Within PBE0-D3(BJ)//ωB97X-D3(BJ), gaseous SnCl2I (name: dichloroiodotin) (remark: not checked against measurements; probably a little low, as the bonds to iodine come out too short) is found to have a vertical electron affinity of 3.18 eV and an anion VDE of 4.20 eV.
Within ωB97M-V//ωB97X-D3(BJ), gaseous FeH(CO)4 (name: tetracarbonylhydridoiron) (remark: not checked against measurements; the double hybrid and the other functionals disagree) is found to have a vertical electron affinity of 1.55 eV, an AEA of 2.22 eV and an anion VDE of 2.96 eV.